DFT results

r2SCAN meta-GGA predicts that Mn3CdGe2 (P6/mmm) has an incompressibility of 72 GPa.
PBEsol+SOC predicts that neutral antisite magnesium on the iron sublattice in Mg$_{2}$Fe$_{3}$P (R-3m) (24-site supercell) (remark: not the ground state) has an electronic density of states near the Fermi level (within about 0.4 eV) of 0.764 states/eV per atom, a total spin magnetic moment of the cell of 17.55 μB, a largest on-site spin moment of 1.827 μB and a highest atom-resolved orbital moment m$_{L}$ in absolute value of 0.054 μB.
DFT (PBEsol) predicts that a neutral vacancy on the fluorine sublattice (6-fold site) in Cs$_{2}$HgF$_{5}$ (P4/mmm) (32-site supercell) has an electronic density of states near the Fermi level (within about 0.4 eV) of 0.403 states/eV per atom.
HSE06 hybrid DFT gives an arsenic-on-sulfur substitution in Hg$_{5}$S$_{2}$Te$_{3}$ (I-4m2) (1 of 10 replaced) a calculated occupied-unoccupied gap of 0.000 eV.